Calculated properties

Within RPBE on rescaled r2SCAN geometries, a neutral silicon-site vacancy in titanium silicon carbide (P6_3/mmc, no. 194) (removed Si referred to the pure element) (remark: not checked against measurements) is found to have a formation energy of 1.9 eV.